Simulation summary

LAK with a full core hole on r2SCAN geometries predicts that an O atom (of a hydroxyl; neighbours Zn at 1.99 Å (which has 5 O), Ga at 2.01 Å (5 O), Zn at 2.25 Å (4 O); H at 0.989 Å; 0.99 Å from the defect) at interstitial H (charge +1; as a hydroxyl; nearest metals Ga at 2.5 Å, Zn at 2.5 Å, Zn at 2.7 Å, Ga at 2.7 Å and Ga at 2.8 Å) in InGaZnO4 in the amorphous phase (broadening of 1 eV, energy axis shifted so the ZnO peak matches experiment) (remark: such values missed their lab check; a learned potential made the glass; includes a lasting rearrangement of the glass) has an O K-edge XANES onset energy at σ = 0.25 Mb of 533.67 eV, an intensity-weighted mean energy of the O K-edge absorption (528–548 eV) of 539.70 eV, a photon energy of the 1st of 2 absorption maxima at the oxygen K edge of 536.8 eV and an O K-edge XAS peak position (peak 2 of 2) of 538.9 eV.